{"compound": "polar orthorhombic (Pca21) HfO2 with Ca on 6.25% of the cation sites and compensating vacancies on 3.12% of the O sites", "system": "(111) film at 0% biaxial strain, one quasi-random Hf30Ca2O62 cell", "method": "DFT (PBEsol)", "remark": "not checked against measurements", "lattice constant a [Å]": 5.234, "lattice constant b [Å]": 5.023, "lattice constant c [Å]": 5.087}
{"compound": "O1 Ti2 Zr1", "space_group": "#65", "system": "axes c < a < b", "method": "RPBE", "lattice constant a [Å]": 4.721, "lattice constant b [Å]": 8.483, "lattice constant c [Å]": 3.060}
{"compound": "Ca-alloyed SrTiO3 perovskite with 4 Ca on the Sr sublattice per 8 formula units", "system": "one quasi-random cell, (110) film clamped to the lattice of SrRuO3, space group P1, pseudocubic axes a ≤ b", "method": "DFT (PBEsol)", "remark": "not checked against measurements; functionals give different space groups; for one orientation of the dopants", "lattice constant a [Å]": 3.832, "lattice constant b [Å]": 3.912, "lattice constant c [Å]": 3.900, "volume per formula unit [Å³]": 58.46}
{"compound": "wurtzite GaN", "system": "(0001) film at +1% biaxial strain", "method": "DFT (LDA)", "remark": "not checked against measurements", "lattice constant a [Å]": 3.184, "lattice constant c [Å]": 5.116}
{"compound": "Ni2ZnGe", "space_group": "Fm-3m", "method": "DFT (r2SCAN)", "lattice constant a [Å]": 5.7356}
{"compound": "rutile TiO2 with 1 Al for Ti and 1 Ta for Ti in 8 formula units", "system": "lowest arrangement found, (110) film clamped to the lattice of MoO2, space group Cm, the ideal rutile cell's axes a ≤ b", "method": "r2SCAN+rVV10", "remark": "not checked against measurements; for one orientation of the dopants", "lattice constant a [Å]": 4.736, "lattice constant b [Å]": 4.736, "lattice constant c [Å]": 2.781, "volume per formula unit [Å³]": 31.14, "largest deviation of a cell angle from 90° [degrees]": 3.1}
{"compound": "Au2Pb", "space_group": "Fd-3m", "experimental value": "a = 7.93 Å (cF24)", "method": "DFT (r2SCAN)", "lattice constant a [Å]": 8.042}
{"compound": "Pca2₁ Hf0.5Zr0.5O2 with 3.12% Ca on cation sites, compensated by vacancies on 1.56% of O sites", "system": "(111) film at +1% biaxial strain, one quasi-random Zr16Hf15CaO63 cell", "method": "r2SCAN+rVV10", "remark": "not checked against measurements", "lattice constant a [Å]": 5.274, "lattice constant b [Å]": 5.069, "lattice constant c [Å]": 5.099}